DFT-r2SCAN gives Zr2AgB3 (P-3m1) a shear strain corresponding to the ideal shear strength of 5 % and a (001)[100] ideal shear strength of 3.0 GPa.